DFT results

## theta-Al2O3, nearest-neighbor Si(Al)–Mg(Al) pair, charge -1, spin 1/2, on the Al site with 4 O at a mean 1.77 Å and the Al site with 6 O at a mean 1.93 Å, about C1 symmetry, nucleus: Al with 6 O at 1.82 to 2.05 Å, 3.31 Å from the atom with the most spin
HSE results
remark: this charge is never the stable one; the isotropic part lacks core polarization
isotropic component of the aluminum-27 hyperfine interaction: 74.0 MHz
b(²⁷Al) = (A_∥ − A_iso)/2: 3.62 MHz